La-doped polar orthorhombic HfO2 (Pca2₁) with La on 6.25% of cation sites and charge-compensating vacancies on 1.56% of O sites, (001) film, biaxial strain ε = -1%, one quasi-random cation arrangement in a Hf30La2O63 cell | r2SCAN+rVV10 | mean Bader charge on La atoms: 2.13 e | mean Bader charge on Hf atoms: 2.72 e | mean Bader charge on O atoms: -1.36 e
bare Ru(0001), reaction AlMe3 → C3H8Al* + H* (by C-H scission; AlMe3 = trimethylaluminium) at a full inhibitor layer of butanethiol (bound by BuSH → C4H9S* + ½ H2; 5.7 per nm²), 1.57 nm² cell | optB88-vdW//r2SCAN+rVV10 (remark: not checked against measurements; a higher saddle may lie on the way; other bonds change too; the inhibitors move aside, over an unknown barrier; the top may be a constrained point on the way into the layer) | apparent activation energy relative to the separated reactants: 2.21 eV | increase in TS energy caused by the inhibitor, relative to the uninhibited surface, each at its best site: 3.31 eV
clean Mo(110), inhibitor layer of 1,3-diisopropylimidazol-2-ylidene (bound by IiPr → C9H15N2* + ½ H2), 1.54 nm² supercell | r2SCAN+rVV10 (remark: this method missed its lab check on layers' densities and losses; its electronic state is in doubt) | differential reaction energy per molecule between coverages of 2 and 2.6 nm⁻²: 0.93 eV
amorphous SiO2 with 4.1 F per nm², etch step (*O)SiF3 + ClF3(g) → *OClF2 + SiF4(g) (ClF3 breaking the last Si-O back bond; once the site has reacted with 1 HF), at the Si that starts bonded to F at 1.56, F at 1.57, F at 1.57 and O at 1.61 Å, whose 1.61 Å bond breaks, 1.45 nm² cell | HSE06-D3(BJ)//r2SCAN+rVV10 with a CCSD(T) cluster correction (remark: not checked against measurements; a better way to the gas may need less; one patch of a glass that a learned potential made; one site of one small amorphous model; other bonds change too; the surface is metastable, as it has a lower form) | desorption energy E_des of the volatile product: 0.36 eV
gas-phase BBrI2 fragmenting into BBrI and atomic iodine | CCSD(T)//ωB97X-D3(BJ) (remark: not checked against measurements) | bond cleavage energy at 0 K: 3.29 eV
Cl on O's site in amorphous Ga-Zn oxide (Ga:Zn = 1:5), at an O site originally bonded to Zn at 1.82 Å, Zn at 2.05 Å, Zn at 2.12 Å, Zn at 2.18 Å, Fermi level at the conduction band minimum, against ½Cl2 and ½O2 | HSE06 (relaxed in HSE06) (remark: a learned potential made the glass; not checked against measurements; one site in one model; in a larger cell the conduction band may take its electrons) | ΔEf (charge -1): 1.72 eV
SiO2 on Si0.75Ge0.25(001) strained to Si, Si dangling bond (backed by two Si and one Ge, a centre of the Pb family) near the interface, 0.9 Å into the Si0.75Ge0.25 from interface 1, total charge +1, reaction: Si-H + H on an anion → bare Si + H2 | hybrid DFT (HSE06) (remark: one path at one site in one model; an end point may not be fully relaxed; this method missed its lab check) | transition state energy (ETS) with respect to the isolated neutral DB, gaseous H2 and a hole at the Si0.75Ge0.25 valence band edge: 0.39 eV | ΔE of the final state (reference: dangling bond alone at q = 0, free H2, one hole at the Si0.75Ge0.25 VBM): 0.25 eV
MgO (Fm-3m), interstitial Ar | G₀W₀@r2SCAN + r2SCAN relaxation energies (remark: the carriers may be the host's own; a lower state may be missing; the host's gap may be too narrow; the carriers probably lie mostly on the host's atoms; the guest may have taken a host atom's site; not converged with the cell's size; not checked against measurements) | ε(0/2+) − Ev: 4.08 eV